At the r2SCAN on HSE06 geometries level, the Al–N complex (Al_Si–N_O) in alpha-quartz SiO2 [P3_221] (charge 0, spin 1, about C1 symmetry, nucleus: Si with 3 O at 1.59 Å and 1 N at 1.77 Å, 1.77 Å from the atom with the most spin) shows a net spin on the atom (in its Voronoi cell) of 0.001 electrons.

At the a mean-field microkinetic model on RPBE//rev-vdW-DF2 (worse than guessing on published processes) level, thermal ALD of molybdenum films on Mo(321) from Mo(C6H6)2, with CH3OH as the second reactant (doses: 10 Pa for 2 s then 100 Pa for 10 s, with 5 s purges) (remark: this model missed its lab check; every site acts as a step edge in the model; the precursor already loosens a ligand as it lands; the model has no sink for the precursor's carbon, so any that stays limits growth; saturation is unsure, as dense layers rebuild the surface; no growth of Mo, with solid C favoured; that may be false, as this functional puts deposition too far uphill) shows a net Mo growth per cycle (300 °C) of 0.00 atoms/nm² and a net Mo growth per cycle (400 °C) of 0.00 atoms/nm².

At the r²SCAN level, one hydrogen atom introduced into the amorphous Pd78Cu6Si16 structure (averaged over cells) (remark: this method missed its lab check on diffusion barriers; leaves out a cell whose lowest site has an imaginary mode; a learned potential made the glass) shows a zero-point correction to the solution energy at the most stable site (from H2 gas) of 0.00 eV and a zero-point correction to the activation energy of diffusion of 0.03 eV.

According to LDA, orthorhombic (oIII, Pca2_1) ZrO2 with 3.12% of its oxygen sites left vacant without charge compensation ((001) layer strained -2% along both in-plane axes, Zr32O62 cell, single ferroelectric domain, long axis labeled 1, polarized along axis 3 relative to the fluorite structure) (remark: not checked against measurements) has an elastic constant C11 of 440 GPa, an elastic constant C22 of 377 GPa, an elastic constant C33 of 366 GPa, an elastic constant C23 of 141 GPa, an elastic constant C13 of 147 GPa and an elastic constant C12 of 208 GPa.